Computed values

Crystal  Space group  Case  Method  Result
TaP (tantalum phosphide)  No. 187  +1.2% biaxial strain in the (0001) plane  LDA  lowest optical phonon at the zone centre (negative if imaginary) 344.1 cm⁻¹
Bi5As3  No. 160  -  PET-OMAD-S (machine-learned potential)  lowest optical phonon at the zone centre (negative if imaginary) 28.44 cm⁻¹
pyrite-type RuS2  Pa-3  at 3 GPa  PET-OMAD-S+D3(BJ) (machine-learned potential)  lowest optical phonon at the zone centre (negative if imaginary) 182.9 cm⁻¹
In4TeSeS2  No. 156  -  MACE-MPA-0+D3(BJ) (machine-learned potential)  lowest optical phonon at the zone centre (negative if imaginary) 18.25 cm⁻¹
Ge5Si  No. 44  -1% uniaxial strain along [100]  LDA  lowest optical phonon at the zone centre (negative if imaginary) 81.78 cm⁻¹
HfZrO4 (HZO)  No. 119  +1.5% shear strain between [110] and [001]  PBEsol  lowest optical phonon at the zone centre (negative if imaginary) 124.9 cm⁻¹; mean electronic relative permittivity 4.332; long-wavelength refractive index (mean over directions) 2.081
MgAlPO5  No. 14  +1.12% shear strain between [010] and [001]  PBEsol  lowest optical phonon at the zone centre (negative if imaginary) 81.42 cm⁻¹